First-principles data

tetragonal Al2Co3Ta (P4/mmm, tetragonal)
functional: MACE-MPA-0 (machine-learned potential)
remark: without LO-TO splitting
highest-frequency Γ mode without LO–TO splitting: 341 cm^-1

hexagonal Ni7Pt (P-6m2, hexagonal), +1% uniaxial strain along [11-20]
functional: HSE06
remark: doubtful: the cell isn't fully relaxed
net spin moment: 0.85 Bohr magnetons per atom

Fe7Co (Fm-3m)
functional: PBEsol
remark: doubtful
heat of formation: 0.06 eV atom⁻¹

KLaSn2O6 (P4/mmm), +1.2% uniaxial strain along [100]
functional: PBEsol
cell volume per atom: 13.5 Å3/atom

C10H10F6ClN2P (C2/m), +3% shear strain between [100] and [010]
functional: rVV10
remark: doubtful
directional harmonic mean hole mass ⟨1/mh*⟩⁻¹: 6.327 m_e

orthorhombic Cu2PbS2Te (Imm2, orthorhombic), at 1.5 GPa
functional: vdW-DF3-opt2
density of electronic states g(E) within roughly 0.2 eV on either side of the Fermi level: 0.704 states/eV per atom

monoclinic AuPd3Ta4 (Pm, monoclinic)
functional: r²SCAN+D3(BJ)-ATM
heat of formation: -0.12 eV atom⁻¹

In2AsP (P4/mmm)
functional: HSE06
remark: doubtful
mean carrier speed at the Fermi energy: 7.894 10⁵ m/s

triclinic Ag2AlGaTe6Zn2 (P1, triclinic)
functional: HSE06
a-axis lattice constant: 7.624 Å
unit cell dimension b: 7.626 Å
cell parameter along the c axis: 7.685 Å
volumetric mass density: 5.523 g/cm³
⟨dNN⟩: 2.646 Å

tetragonal Bi4LiPt3Sr2 (P-4m2, tetragonal)
functional: HSE06
remark: without LO-TO splitting
highest-frequency Γ mode without LO–TO splitting: 337 cm^-1

orthorhombic mercury(II) sulfide (Pnma, orthorhombic)
functional: HSE06+BSE
binding energy E_bind of the lowest momentum-direct exciton: 0.367 eV
refractive index at 589 nm including excitonic effects: 2.826
measured: HgS (red, hexagonal, P3121): refractive index = 2.85 (at 589 nm, lower of two listed values)

Ti2N2S (Cmc21), -2% uniaxial strain along [001]
functional: PBEsol
computed Eg^dir: 1.366 eV

triclinic C2H9N5S7 (P-1, triclinic)
functional: SevenNet-0 (machine-learned potential)
remark: doubtful: it includes the strain energy of another functional's geometry
heat of formation: 0.05 eV atom⁻¹

rhombohedral Pd3Rh2 (R-3m, rhombohedral), +1.6% uniaxial strain along [1-100], other dimensions held
functional: PBEsol
density of electronic states g(E) within roughly 0.2 eV on either side of the Fermi level: 1.727 states/eV per atom
strain energy Es: 3.868 meV per atom
uniaxial stress (tension positive): 5.637 GPa

monoclinic copper trifluoride (C2/m, monoclinic), +3% shear strain between [010] and [001]
functional: LDA
remark: doubtful: a missing or small moment may come from starting with too little spin, or none
net spin moment: 0.00 Bohr magnetons per atom

Pt4CoCu5 (C2/m)
functional: BEEF-vdW
net spin moment: 0.26 Bohr magnetons per atom

hexagonal AuCoIn4La12 (P-62m, hexagonal)
functional: HSE06
cell volume per atom: 31.9 Å3/atom

triclinic MgO8P4 (P-1, triclinic)
functional: MACE-MPA-0 (machine-learned potential)
bulk modulus: 26 GPa

BaSrLa2CoTe2O12 (R3)
functional: HSE06
net spin moment: 0.16 Bohr magnetons per atom

tetragonal Br4Cs2I2Sn (I4/mmm, tetragonal)
functional: PBEsol
lowest ω_opt(Γ) (< 0 if imaginary): 14.54 cm^-1

tetragonal Cd2InLiTe4 (I-42m, tetragonal)
functional: PET-OMAD-S (machine-learned potential)
remark: without LO-TO splitting
highest-frequency Γ mode without LO–TO splitting: 323 cm^-1

tetragonal CsKO4Os (I-4, tetragonal)
functional: SOGGA11-X
computed Eg: 4.48 eV

LaPd5Al4 (P4/mmm)
functional: PBEsol
elastic constant C33: 241.1 GPa
elastic constant C44: 65.57 GPa
isotropic Poisson ratio (VRH): 0.339

monoclinic AlFe2GaH12K2 (C2, monoclinic), +1.5% biaxial strain in the (001) plane
functional: r2SCAN
electron effective mass: 1.36 m_e